N1 S1 Se2 Tl3 (space group Cm, #8) by PBE -> average Se nearest-neighbor distance 1.967 angstrom, average S nearest-neighbor distance 1.737 angstrom
Pb1 S1 Se1 Sn1 (space group P3m1, #156) by r2SCAN (remark: doubtful: the average over energy may be far from the value at the Fermi level itself, and can even change the other way) -> density of states within about 0.4 eV of the Fermi energy 0.044 states/eV per atom
Al (001), 16.1 Å thick by r2SCAN -> mean nearest-neighbour (NN) spacing 2.803 angstrom, vertical distance between the film's topmost and bottommost nuclei 13.83 angstrom, separation of the closest pair of atoms 2.793 angstrom
H4 Li4 O10 S1 Se1 (space group P1, #1) by PBEsol -> effective mass of electrons 1.06 m0
MgCo2O4 (space group Cmcm) by r2SCAN+rVV10 -> atomic volume 8.5 Å³/atom
ordered Si0.5Ge0.25Sn0.25 (space group P3m1, #156), substitutional Bi on the Sn site (Bi_Sn) (next to 3 Ge and 1 Si), x_Bi = 25% by r2SCAN (remark: doubtful) -> density of states within about 0.4 eV of the Fermi energy 0.220 states/eV per atom
Au1 I3 Rb1 (space group C2/m, #12) by revTPSS (remark: doubtful: it includes the strain energy of another functional's geometry) -> formation energy per atom -0.75 eV/atom
Al3 As3 Ga2 In1 P3 (space group P1, #1) by GFN1-xTB (tight binding) -> bulk modulus 64 GPa
Nb1 S2 Se2 W1 (space group P3m1, #156), substitutional Bi on the Nb site (Bi_Nb), 1-in-4 replacement by PBE+D3(BJ) -> ΔE_sub 4.64 eV
Fe3Co, (010) film, about 8 Å thick ({110} on the underlying cubic axes), with Pd for the outermost Co by r2SCAN -> magnetic moment 2.40 μ_B/atom
Ca1 Ga1 (space group Cmcm, #63), substitutional Sn on the Ga site (Sn_Ga), x_Sn = 25% by PBE -> density of states within about 0.4 eV of the Fermi energy 0.549 states/eV per atom
4H diamond (C) (space group P63/mmc), (0001) surface, 12.4 Å film, hydrogen-capped by HSEsol -> conduction band minimum below the vacuum level 0.79 eV
Ir1 O2, thin film exposing the (100) face, around 11 angstroms thick, outermost oxygen swapped out for selenium by PBE -> work function φ 4.94 eV
Al1 As1 Ga1 Sb1 (11-20) (space group P3m1, #156), 4.2 Å thick by PBEsol -> mean nearest-neighbour (NN) spacing 2.456 angstrom, vertical distance between the film's topmost and bottommost nuclei 2.865 angstrom, separation of the closest pair of atoms 2.410 angstrom
GaAlAs2 (space group P3m1) by HSE06@PBE -> calculated band gap 1.49 eV
Al1 C1 Nb1 Ti1 (space group P-3m1, #164), substitutional N on the C site (N_C) (next to 6 Nb), x_N = 12.5% by PBEsol -> density of states within about 0.4 eV of the Fermi energy 0.339 states/eV per atom